## nickeline (nickel monoarsenide)
r2SCAN meta-GGA results
density of states within about 0.4 eV of the Fermi energy: 0.511 states/eV per atom

## La₅Pb₃ (#193), Al substituting for Pb, site fraction 1/12
MACE-MPA-0 (machine-learned potential) results
substitution energy E_sub: 0.98 eV

## CGeSiTi (#156)
DFT (PBEsol) results
atomic volume: 15.7 Å^3/atom

## F₂H₂KRb₃ (#139), neutral vacant H site, 32-atom supercell, elemental reference states
r2SCAN+D3(BJ)-ATM results
remark: doubtful: it includes the strain energy of another functional's geometry
formation energy E_f: 1.17 eV